When monoclinic Sc-Mn-Ru-Sn compound Sc4Mn5RuSn2 [C2/m, #12] is calculated with PET-OMat-S (machine-learned potential), the volume per atom is 17 Å3/atom.